## NO adsorbed on Ru(0001) precovered with 1.3 hfac per nm², 1.59 nm² cell, hfac: hexafluoroacetylacetonate
r2SCAN+rVV10//rev-vdW-DF2 results
remark: the same calculation in rev-vdW-DF2 missed its lab check on clean surfaces; the clean surface's cell may differ in width
adsorption energy relative to that on the clean surface (positive = destabilized): -0.05 eV